Calculated properties

| formula | system | method | remark | energy relative to the average of the two neighboring charge states (positive if this form is never stable) [eV] |
|---|---|---|---|---|
| amorphous Ga-Zn oxide (Ga:Zn = 5:1) | O vacancy holding one H (charge 0; as H on metal; the missing O was bonded to 2 Ga and 1 Zn; nearest metals Ga at 1.9 Å, Ga at 2.0 Å, Zn at 2.3 Å, Ga at 3.2 Å and Ga at 3.3 Å) | hybrid DFT (HSE06) | not checked against measurements; a learned potential made the glass; it may ionize in a larger cell | 1.09 |
| InGaZnO₄ in a low-density amorphous state at 5.24 g/cm³ | O vacancy holding one H (charge 0; as H on metal; the missing O was bonded to 2 Ga and 1 Zn; nearest metals Zn at 1.6 Å, Ga at 1.9 Å, Ga at 2.7 Å, Zn at 2.8 Å and Zn at 3.6 Å) | hybrid DFT (HSE06) | not checked against measurements; a learned potential made the glass | 0.71 |